Q: What does harmonic transition-state theory on RPBE//rev-vdW-DF2 give for the reaction Cu(iPr-amd)* → Cu(CH3CH(CH2)NC(CH3)NCH(CH3)CH3)* + H* on Al-terminated θ-CuAl2(001) precovered with 3.8 CH3 per nm² (1.83 nm² cell, iPr-amd: N,N'-diisopropylacetamidinate) (remark: the surface itself rearranges; the layer rearranges into a lower form than its reference; the search may have missed a lower arrangement of the layer; may be too fast, as any rise to the separated fragments isn't counted)?
A: The log₁₀ of the forward rate constant kf (s⁻¹) at 200 °C is -4.6, the log₁₀ of the forward rate constant kf (s⁻¹) at 300 °C is -1.7 and the log₁₀ of the forward rate constant kf (s⁻¹) at 400 °C is 0.4.

Task: estimate the HSE06 ΔSCF on r2SCAN+rVV10 geometries result for a surface Si atom (bonded to 3 Si, and to N of the adsorbate; 0.2 Å below the adsorbate-free surface's top heavy atom) beside the adsorbed product of the step HfCp(NMe2)3 → Hf(C5H5)(NMe2)2* + NMe2* on bare Si(100), with buckled dimers (p(2×2)) (coverage 0.85 per nm²) (remark: its lab check passed, but had no case like this; the product may have lower forms).
Answer: Si 2p3/2 XPS binding energy referred to the vacuum level of the surface before adsorption and calibrated to a single measured peak 104.55 eV and Si 2p3/2 binding energy shift relative to the substrate peak 0.26 eV

Task: estimate the PBE0-D3(BJ)/SMD//B3LYP-D4 result for the aqueous cleavage of the Si-H bond of SiHF2-H by HF2⁻ (3 further explicit waters, etchant at 1 mol/L, associative path) (remark: this method missed its lab check).
Answer: Gibbs free energy barrier at 25 °C (largest rise from the reactants or any preceding minimum) 37.7 kJ mol⁻¹ and log10 of the Eyring rate constant per bond (s⁻¹) at 25 °C and 1 M etchant 6.2

Task: estimate the HSE result for the oxygen vacancy with 2 neighboring O replaced by 2 N near the interface between amorphous SiO2 and amorphous InGaZnO4 (model 2) (0.4 Å deep in a-SiO2, measured from interface 1) (remark: one site in one model; this method missed its lab check).
Answer: isotropic In-115 hyperfine coupling constant of the atom with the largest spin density, charge state -1 3764.3 MHz